Calculated properties

1. Pr2TiAlO6 [R-3, #148]: PBE magnetization M 0.50 μ_B/atom